Computed values

| crystal | system | method | remark | EB(Sb 3d5/2) (adsorbate-free surface E_vac = 0, calibrated to one experimental line) [eV] |
|---|---|---|---|---|
| α-cristobalite SiO2(101) with 4.9 single silanols per nm² | Sb atom (in BrHOSb; bonded to O and Br, and to O of the surface) of the adsorbed product of the step O-SbBr2* + H2O → O-SbBr(OH)* + HBr (earlier: SbBr3 binds at O-H and loses Br as HBr), coverage 0.61 per nm² | PBEsol ΔSCF on r2SCAN+rVV10 geometries | its lab check passed, but had no case like this; its calibration, in a metal, may not carry over; the product may have lower forms; less sure, as electrons probably drifted into a level that the hole pulls down | 536.96 |